Simulation summary

| formula | system | method | remark | log10(r_net / s⁻¹) per site at 150 °C, competing reactions neglected | log10(r_net / s⁻¹) per site at 250 °C, competing reactions neglected | log10(r_net / s⁻¹) per site at 350 °C, competing reactions neglected | log10(r_net / s⁻¹) per site at 450 °C, competing reactions neglected |
|---|---|---|---|---|---|---|---|
| aminated monoclinic HfO2(001) with 3.8 × 10¹⁴ cm⁻² bridging NH2 and 3.8 × 10¹⁴ cm⁻² bridging OH | reaction C6H6N* + H* → aniline at a full inhibitor layer of aniline (bound by aniline + NH2* → C6H6N* + NH3; 3.8 per nm²), slab cell with a surface area of 1.06 nm² | transition-state theory on rev-vdW-DF2//r2SCAN+rVV10 | r2SCAN+rVV10 missed its lab check on layers' densities and losses; the slab has a lower form | 1.6 | 4.7 | 6.8 | 8.2 |